HSE gives AsIO5 (Cc) a calculated least direct gap of 3.95 eV, a density of 4.26 g/cm³ and an energy above competing phases of 38 meV/atom.

r²SCAN gives the (111) surface of B1 Ge1 Ta4 (P4/mcc, tetragonal) a work function of 3.85 eV.

HSE predicts that Rb2TeO4 (P21/c) has a calculated least direct gap of 4.03 eV.

HSE gives Ba2LuTaO6 (Fm-3m) an energy of formation of -3.29 eV per atom.